Calculated properties

| formula | symmetry | functional | remark | result |
|---|---|---|---|---|
| ScAgS2O8 | C2/m | DFT-r2SCAN | doubtful | electron band mass 2.36 mₑ |
| Hf$_{3}$PtCu$_{2}$Zn$_{3}$ | P$\bar{6}$2m, hexagonal | TM | - | formation energy per atom -0.4 eV/atom |